## ordered Sn0.5Ge0.5O2 (I4_1md, #109), neutral v(O) (next to 1 Ge and 2 Sn), pure-element reservoirs, 36-atom supercell
SevenNet-l3i5 (machine-learned potential) results
formation energy: 3.92 eV

## Na2BrCl (P4/mmm), neutral Li interstitial, 32-atom cell, from the pure elements
PET-OMat-S (machine-learned potential) results
formation energy: 0.56 eV

## half-Heusler lanthanum platinum bismuthide, neutral Pt(Bi), pure-element reservoirs, 24-atom supercell
PET-OMat-S (machine-learned potential) results
formation energy: 1.40 eV

## LiIrGa2 (I4/mmm), neutral Ir vacancy, under +1.5% of biaxial strain in the (001) plane, 32-atom cell, from the pure elements
PET-OMAD-S (machine-learned potential) results
formation energy: 1.64 eV

## ordered W0.25Mo0.75N (P-3m1, #164), neutral C(i), pure-element reservoirs, 32-atom supercell
PBEsol results
formation energy: 4.51 eV

## LuTlSe2 (R-3m, #166), neutral O(i), pure-element reservoirs, 28-atom supercell
r2SCAN results
formation energy: -1.04 eV

## ordered Ge2.5Si0.5N4 (F-43m, #216), neutral v(N) (next to 3 Ge and 1 Si), pure-element reservoirs, 28-atom supercell
r2SCAN results
remark: doubtful: it includes the strain energy of another functional's geometry
formation energy: 3.89 eV

## ordered Ga1.5Al0.5O3 (R3, #146), neutral Ga(Al), pure-element reservoirs, 40-atom supercell
PET-OMat-S (machine-learned potential) results
formation energy: 3.03 eV